Simulation summary

Q: What does DFT-HSE06 give for neutral antisite Te on the Hg sublattice (site 2 of 5) in CdHg5STe5 [Cm, #8] (36-site supercell)?
A: The theoretical width of the largest electronic gap close to EF is 0.524 eV and the theoretical occupied-unoccupied gap is 0.524 eV.

Q: What does rVV10 give for C-site B in tin(II) oxalate (SnC2O4) [C2/c, #15] (1/12 substitution)?
A: The theoretical width of the largest electronic gap close to EF is 2.175 eV and the theoretical occupied-unoccupied gap is 0.000 eV.

Q: What does DFT-HSE06 give for Sr4Hf3ZrO12 [P-1]?
A: The theoretical width of the largest electronic gap close to EF is 5.672 eV and the theoretical occupied-unoccupied gap is 5.672 eV.

Q: What does DFT-PBEsol give for Na substituting for Al in MgAl2O4 [Cmcm] (25% Na)?
A: The theoretical width of the largest electronic gap close to EF is 4.386 eV and the theoretical occupied-unoccupied gap is 0.000 eV.

Task: estimate the HSEsol result for Sn-site vanadium in BaB2SnO6 [R-3, #148] (1/4 substitution) (remark: doubtful).
Answer: theoretical width of the largest electronic gap close to EF 2.973 eV

Q: What does DFT-PBEsol give for a neutral Cd monovacancy (site 1 of 3) in Cd3Zn2S2Te3 [Imm2, #44] (30-site supercell) (remark: doubtful)?
A: The theoretical width of the largest electronic gap close to EF is 0.761 eV.

Q: What does DFT-HSE06 give for Cd-site Al (3-fold site) in Cd3Tl2Sb3 [P-1, #2] (1/12 substitution)?
A: The theoretical width of the largest electronic gap close to EF is 0.247 eV and the theoretical occupied-unoccupied gap is 0.000 eV.

Task: estimate the DFT-PBEsol result for Se-site P (next to 1 Cu) in SrYCuSe3 [P2_1/m, #11] (1/12 substitution).
Answer: theoretical width of the largest electronic gap close to EF 0.635 eV and theoretical occupied-unoccupied gap 0.000 eV

Task: estimate the DFT-HSE06 result for cuprite (copper(I) oxide).
Answer: theoretical width of the largest electronic gap close to EF 2.042 eV and theoretical occupied-unoccupied gap 2.042 eV
Experiment gives Cu2O (Pn-3m) a band gap of 2.1 eV (direct).

Task: estimate the DFT-HSE06 result for Ti-site Hf in Zr2TiSiO8 [Cmm2, #35] (1/4 substitution).
Answer: theoretical width of the largest electronic gap close to EF 3.901 eV and theoretical occupied-unoccupied gap 3.901 eV

Q: What does AM05 give for a neutral K monovacancy in K2NaInP2 [C2/c, #15] (24-site supercell) (remark: doubtful: the moment doesn't fit the electron count, so bands are partly filled on this k-mesh)?
A: The theoretical width of the largest electronic gap close to EF is 1.353 eV and the theoretical occupied-unoccupied gap is 0.000 eV.

Q: What does r2SCAN+D3(BJ)-ATM give for Li2In2STe3 [C2, #5]?
A: The theoretical width of the largest electronic gap close to EF is 1.876 eV and the theoretical occupied-unoccupied gap is 1.876 eV.

Task: estimate the DD-r2SCANH result for Y2ScAlN4 [I-4, #82].
Answer: theoretical width of the largest electronic gap close to EF 3.730 eV and theoretical occupied-unoccupied gap 3.730 eV

Task: estimate the DFT-HSE06 result for O-site S in LaAlB2O6 [R-3, #148] (4.17% S doping).
Answer: theoretical width of the largest electronic gap close to EF 5.944 eV and theoretical occupied-unoccupied gap 5.944 eV

Task: estimate the DFT-HSE06 result for Ba substituting for K in K2LiScCl6 [I4/m] (1 in 10) (remark: doubtful: the run may have ended in a false, metastable or unconverged electronic or spin state).
Answer: theoretical width of the largest electronic gap close to EF 5.207 eV, theoretical occupied-unoccupied gap 0.000 eV and max. atomic spin moment ms 0.185 Bohr magnetons

Q: What does DFT (LDA) give for ZrGeO4 [I41/a]?
A: The theoretical width of the largest electronic gap close to EF is 3.866 eV and the theoretical occupied-unoccupied gap is 3.866 eV.